Calculated properties

| compound | case | functional | remark | pre-recoil average Bader net charge of the silicon atoms bonded to it [e] |
|---|---|---|---|---|
| H-terminated Si(100)-(2×1) (one H per dimer atom) after addition of 3.4 HCl per nm² | recoil ejection of Cl from the surface, topmost Cl, bonded to 1 surface Si atom, initial velocity along the outward normal, 1.18 nm² supercell, T = 0 K | r²SCAN | Bader's method divides the host's own bonds unreliably | 1.88 |